First-principles data

crystal	symmetry	system	functional	remark	lowest resonant phonon-scattering frequency (sharp or broad, from the scattering phase shifts) [THz]
MgO (magnesium oxide)	-	Hf replacing Mg, charge +1, 1 unpaired electron	PBEsol (partly with r2SCAN force constants) + T-matrix	not checked against measurements; the defect's scattering is probably a little low; a charged defect's resonance can depend on the cell's size; leaves out scattering by the defect's spin or reorientation; the force constants are rough; sensitive to a small gap between the defect's levels	3.6
AlSb (aluminum antimonide)	-	P replacing Sb, neutral	PBEsol (partly with r2SCAN force constants) + T-matrix	not checked against measurements	2.9
cubic diamond (carbon)	-	interstitial Mg, charge -2	PBEsol (partly with r2SCAN force constants) + T-matrix	not checked against measurements; from a small supercell, whose images affect the defect strongly	7.8
zinc-blende GeSi	F-43m	Cr on Ge's site, ordered model, neutral, 2 unpaired electrons	HSE06 (partly with r2SCAN force constants) + T-matrix	not checked against measurements; leaves out scattering by the defect's spin or reorientation; from a small supercell, whose images affect the defect strongly; the real, disordered material conducts heat much less well	2.5